Calculated properties

Formula	Symmetry	System	Method	Remark	Result
Ga2HfO2Zr5	Amm2	-	r2SCAN	-	theoretical energy gap 0.0 eV
Ca2In4NO7	Cm	two solute atoms near each other	MACE-MPA-0+D3(BJ) (machine-learned potential)	-	E(pair) − E(isolated defects) -0.220 eV
NaHF2	R-3m	Pb substituting for Na, 1 in 8	PBEsol	-	net magnetic moment of the simulation cell (spin only) 1 Bohr magnetons; maximum local spin moment 0.196 Bohr magnetons
TaNb2C3	P4/nmm	(100) surface, 7.9 Å film	HISS+SOC	-	theoretical energy gap 0.0 eV
Ag3C6CdKN6	P312	neutral silver vacancy, 34 atoms per supercell	LDA	-	net magnetic moment of the simulation cell (spin only) 1 Bohr magnetons; maximum local spin moment 0.232 Bohr magnetons
In2Pd2RhSnY3	Cm	-	MGGAC	-	DOS within ~0.4 eV of E_F 0.611 states/eV per atom
ISi2Te2	P-1	atomically thin sheet, 2-layer slab	HSE06+D3	-	average distance from each atom to its closest neighbor 2.434 Å; thickness excluding van der Waals radii 13.17 Å; avg. interlayer spacing 7.839 Å
BaBi2O6	P-31m	-	vdW-DF	doubtful	hole conductivity effective mass (directional harmonic mean) 4.103 m_0
Al7Ba2Ge	P-4m2	silicon-on-aluminum substitution (site 3 of 5), 1-in-28 replacement	PET-MAD-S 1.6 (machine-learned potential)	-	substitution energy E_sub 0.0 eV
Al8AsP6Sb	Amm2	germanium-on-arsenic substitution, 1-in-4 replacement	HSE06	-	theoretical widest gap in the density of states around E_F 0.792 eV; theoretical highest occupied to lowest unoccupied eigenvalue gap 0.000 eV
Fe3W(111)	Pm-3m	6.2 Å thin film	EAM (force field)	-	E_surf 1.9 J m-2
Co3NiPt4Se16	P1	-	r2SCAN	-	DOS within ~0.4 eV of E_F 0.288 states/eV per atom
Be2SnPbSb4	I-4	-	LDA	-	DOS within ~0.4 eV of E_F 0.130 states/eV per atom
Pd2Zn3	R-3m	mercury-on-zinc substitution (next to 6 Pd and 8 Zn), 1-in-21 replacement	PBEsol	doubtful	DOS within ~0.4 eV of E_F 0.225 states/eV per atom
AgCuNiSn(10-10)	R-3m	6.3 Å thin film	HSE06	-	DOS within ~0.2 eV of E_F 0.366 states/eV per atom
BaSr2Zn	C2/m	neutral zinc vacancy, 32 atoms per supercell	r2SCAN+D3(BJ)-ATM	-	DOS within ~0.4 eV of E_F 1.002 states/eV per atom
Ti3GaC	Pm-3m	-	HSE06	-	DOS within ~0.4 eV of E_F 0.453 states/eV per atom
copper(I) dicyanamide	Cmcm	scandium-on-copper substitution, Sc doping level: 25%	HSE06+D3(BJ)	-	theoretical widest gap in the density of states around E_F 1.757 eV; theoretical highest occupied to lowest unoccupied eigenvalue gap 0.000 eV
Cu3FrNa2P2	R-3m	rubidium-on-francium substitution, 1-in-4 replacement	r2SCAN+SOC	doubtful: it includes the strain energy of another functional's geometry	substitution energy E_sub -0.1 eV
ordered ScSe0.8S0.2	Immm	neutral scandium vacancy (site 3 of 3), 30 atoms per supercell	MS-PBEl	-	DOS within ~0.4 eV of E_F 0.536 states/eV per atom
Ca3In4Mg	P4/mmm	-	MACE-MPA-0 (machine-learned potential)	without LO-TO splitting	highest-frequency Γ mode without LO–TO splitting 156 1/cm
As6B4GaIn3Sb2	P1	-	LDA+SOC	-	DOS within ~0.4 eV of E_F 0.131 states/eV per atom
NbO14Sb3Sr4	Cm	-	SOGGA11	doubtful: it includes the strain energy of another functional's geometry	mixing energy relative to Sr2Nb2O7 and Sr2Sb2O7 in the Cmc21 structure -8.442 meV per atom
NbSnY(100)	P4/nmm	4.2 Å thin film	r2SCAN+rVV10	-	WF 3.4 eV
Co3Si(100)	Pmmn	4.0 Å thin film	HSE06	doubtful	WF 4.4 eV
Ag5Cu4	Fmm2	-	HSE06	doubtful: it includes the strain energy of another functional's geometry	formation energy 0.1 eV per atom
Cd5Hg2Te7	Cm	neutral antisite mercury on the tellurium sublattice (site 6 of 7), 42-atom supercell, elemental reference states	r2SCAN	-	E_f 3.0 eV
Al3As5BGa	Imm2	-	PET-OMat-S (machine-learned potential)	-	formation energy -0.2 eV per atom
Hf3S5Se5Sn2	P3m1	indium-on-tin substitution (site 2 of 2), 1-in-6 replacement	rVV10	doubtful	net magnetic moment of the simulation cell (spin only) 0.120 Bohr magnetons; maximum local spin moment 0.027 Bohr magnetons
K2TlBr3	Immm	(001) surface, 20.9 Å film	PBEsol	-	theoretical direct gap E_g,dir 3.474 eV
Ta3Nb4Rh	P4/mmm	(110) surface, 6.9 Å film	HSE06	doubtful: it includes the strain energy of another functional's geometry	E_surf 2.5 J m-2
C4OTi5	R-3m	phosphorus-on-carbon substitution (site 1 of 2), 1-in-16 replacement	HISS	-	DOS within ~0.4 eV of E_F 0.245 states/eV per atom